DFT results

With r2SCAN, we obtain for FeWN2 (#194) a D_calc of 11.32 g/cm³, an energy above the convex hull of competing phases of -10 meV/atom and a cohesive energy Ec of 5.96 eV per atom.